Simulation summary

cubic Bi3Y4 (I-43d), Sn on the Bi site, on 1 of 12 sublattice sites by r2SCAN+rVV10+SOC (remark: doubtful: it includes the strain energy of another functional's geometry) -> substitution energy -0.1 eV
monoclinic ordered Mg0.25Cd0.75S0.25Se0.75 (Pm) by DFT-LDA -> calculated widest gap near the Fermi level 0.877 eV, calculated gap between filled and empty levels 0.877 eV